Computed values

DFT-PBEsol run on Sn-doped Σ9 (114)[1-10] symmetric tilt grain boundary of fcc Ir, one segregated atom for every 1.25 nm² of boundary (remark: the same calculation in r2SCAN missed its lab check) finished: solute binding energy at the most stable site relative to a substitutional site in bulk Ir, negative if bound = -1.28 eV
DFT (r2SCAN) run on solute Zn at the coherent Ir(111)/Ru(0001) heterointerface, in place of iridium at 3.3 Å from the interface, solute coverage of one atom per 0.77 nm², 1 surface cells matched to 1, twisted by 0°, ruthenium under 0.5% and 0.5% strain (remark: not checked against measurements; an idealized interface, with no sites tried inside the Ru) finished: impurity segregation energy with respect to the substitutional position in bulk Ir (negative = attractive) = -0.01 eV